Task: estimate the HSE06 hybrid DFT result for a neutral Ta vacancy (14-fold site) in Ta3Cu2 [I4/mmm] (25-atom cell, Cu-rich) (remark: doubtful: it includes the strain energy of another functional's geometry).
Answer: defect formation energy 3.24 eV

Task: estimate the SevenNet-0 (machine-learned potential) result for Al substituting for Zn (site 1 of 4) in Hg3Zn4Te7 [Cm] (1 in 12).
Answer: ΔE_sub 0.02 eV

Q: What does DFT (PBEsol) give for a (100)-oriented TiPtPdAu surface [I-4m2] (d_slab = 5.9 Å)?
A: The workfunction is 4.75 eV.

Task: estimate the r2SCAN meta-GGA result for a nitrogen substitutional on oxygen (N(O)) (site 4 of 8) in HfTiGe2O8 [Cm] (1 out of 24).
Answer: net μ_spin per cell 1 μB and maximum spin magnetic moment on a single atom 0.696 μB

Task: estimate the r2SCAN meta-GGA result for Y25Sb5Se19Cl [C2].
Answer: density of states within about 0.4 eV of the Fermi energy 0.476 states/eV per atom

Q: What does PET-OMAD-S (machine-learned potential) give for Sn2Si7C [R3m]?
A: The formation energy from the elements is 0.22 eV per atom.

Task: estimate the r2SCAN meta-GGA result for a neutral Zn vacancy (site 1 of 5) in Mg2Zn5S7 [R3m] (42-atom cell).
Answer: mean outward relaxation of the nearest neighbours around the defect 0.052 angstrom and max. displacement of host atoms 0.156 angstrom

Q: What does HISS give for a (100)-oriented Co2B surface [I4/mcm] (d_slab = 4.9 Å)?
A: The density of states within about 0.2 eV of the Fermi energy is 0.080 states/eV per atom, the degree of spin polarisation around E_F is 99.94 % and the maximum spin magnetic moment on a single atom is 1.784 μB.

Task: estimate the r2SCAN meta-GGA result for a (100)-oriented ordered In0.2Ga0.8As surface [I-4m2] (d_slab = 8.1 Å).
Answer: electron affinity χ 3.89 eV

Task: estimate the HSE06 hybrid DFT result for Li2Al2Se3S [C2].
Answer: theoretical E_g 4.08 eV

Task: estimate the DFT-LDA result for ZnCu2Al2Te6 [P1].
Answer: density of states within about 0.4 eV of the Fermi energy 0.451 states/eV per atom

Task: estimate the HSE06 hybrid DFT result for Ba2AgAuSb2 [P-6m2].
Answer: density of states within about 0.4 eV of the Fermi energy 0.041 states/eV per atom

Task: estimate the r2SCAN meta-GGA result for Al2V2O7 [C2/c].
Answer: formation energy from the elements -2.86 eV per atom

Q: What does DFT-LDA give for a (10-10)-oriented ScV2B6 surface [P6/mmm] (d_slab = 18.1 Å)?
A: The density of states within about 0.2 eV of the Fermi energy is 0.312 states/eV per atom.

Q: What does DFT (PBEsol) give for a (0001) slab of TaRh3 (around 11 angstroms thick, outermost rhodium swapped out for copper)?
A: The workfunction is 4.67 eV.

Task: estimate the PET-OMat-S (machine-learned potential) result for a (100)-oriented SrAg2Zn2 surface [P4/nmm] (d_slab = 6.7 Å).
Answer: surface energy 0.62 J/m2

Task: estimate the r2SCAN meta-GGA result for a neutral tungsten monovacancy (V(W)) in WCl4 [C2/m] (40 atoms per supercell).
Answer: net μ_spin per cell 0.000 μB and maximum spin magnetic moment on a single atom 0.312 μB

Q: What does HSE06 hybrid DFT give for La8As3PSe4 [C2] (remark: doubtful: it includes the strain energy of another functional's geometry)?
A: The energy relative to the composition-weighted average of La2AsSe and La2PSe in their C2/c forms is 0.553 meV atom⁻¹.

Q: What does HSE06 hybrid DFT give for a 2D sheet of Bi5SbS3Te6?
A: The theoretical largest E_g near the Fermi energy is 1.128 eV and the theoretical HOMO-LUMO gap is 1.128 eV.

Task: estimate the DFT-LDA result for Bi substituting for Si (next to 2 Co and 2 Ni) in Co3NiSi8 [P4/mmm] (1 in 32).
Answer: density of states within about 0.4 eV of the Fermi energy 0.282 states/eV per atom

Task: estimate the HSE06 hybrid DFT result for a neutral Zn vacancy (9-fold site) in Ni2Zn3Sn2 [P63/mmc] (42-atom cell).
Answer: density of states within about 0.4 eV of the Fermi energy 0.236 states/eV per atom

Task: estimate the DFT (PBEsol) result for neutral antisite palladium on the copper sublattice (Pd(Cu)) (next to 2 Cu and 10 Pd) in Pd13Cu3 [Amm2] (32-atom supercell, Pd-rich conditions).
Answer: defect formation energy 0.04 eV

Task: estimate the HSE06 hybrid DFT result for a (11-20)-oriented Pt2AuZn7 surface [P3m1] (d_slab = 8.5 Å).
Answer: workfunction 4.53 eV

Q: What does vdW-DF-cx give for the (100) surface of MnNi5 [Cmmm] (7.0 Å film)?
A: The net magnetization is 1.08 Bohr magnetons per atom.

Task: estimate the r²SCAN+SOC result for a (11-20)-oriented Ta2TiSiC4 surface [P3m1] (d_slab = 8.2 Å).
Answer: workfunction 3.93 eV

Task: estimate the HSE06 hybrid DFT result for a (110) slab of Ba3Ag5 (around 9 angstroms thick, outermost barium swapped out for lanthanum).
Answer: workfunction 2.88 eV

Task: estimate the DFT (PBEsol) result for a (100)-oriented Zr2ZnIn surface [I4/mmm] (d_slab = 4.3 Å).
Answer: surface energy 1.57 J/m2

Q: What does HSE06 hybrid DFT give for elpasolite K2NaCrF6?
A: The theoretical largest E_g near the Fermi energy is 5.905 eV, the theoretical HOMO-LUMO gap is 5.905 eV and the maximum spin magnetic moment on a single atom is 2.573 μB.

Q: What does DFT (PBEsol) give for BaMgS2 [Pnma]?
A: The harmonic average of the effective mass of holes over crystal directions is 0.665 m_0, the G_VRH is 19.52 GPa, the Young's modulus E in the Hill approximation is 48.73 GPa, the Poisson's ratio (Voigt–Reuss–Hill average) is 0.248 and the longitudinal sound speed in the polycrystalline material is 3.970 km/s.

Task: estimate the r2SCAN meta-GGA result for Pb substituting for Cu in 2H-YCuO2 [P63/mmc] (1 in 8).
Answer: ΔE_sub 1.66 eV

Q: What does DFT (PBEsol) give for the neutral oxygen self-interstitial (O(i)) in ScCu2InO4 [R-3m] (32 atoms per supercell)?
A: The max. displacement of host atoms is 0.353 angstrom.

Task: estimate the r2SCAN meta-GGA result for neutral antisite gallium on the zinc sublattice (Ga(Zn)) in Ca2LaZn2Ga2 [R-3m] (28 atoms per supercell).
Answer: density of states within about 0.4 eV of the Fermi energy 0.486 states/eV per atom